| crystal | space group | method | net magnetic moment [μB per atom] |
|---|---|---|---|
| indium vanadium oxide (In3VO6) | R-3, No. 148 | r2SCAN+U | 0.2 |
| Ti3Mn2 intermetallic | P4/mmm, No. 123 | r2SCAN | 0.3 |
| Ti4Pd3Pt intermetallic | Pmmm, No. 47 | r2SCAN | 0.4 |
| potassium calcium copper chloride (KCaCu2Cl6) | P-1, No. 2 | r2SCAN+U+rVV10 | 0.1 |
| K4PuF10 | I4/m | r2SCAN | 0.0 |
| K2PuI4Cl2 | C2/m, No. 12 | r2SCAN+rVV10 | 0.0 |
| cesium yttrium plutonium telluride (Cs3Y2PuTe6) | C2/m, No. 12 | r2SCAN+rVV10 | 0.4 |
| oP10-FeB4 | - | r2SCAN | 0.0 |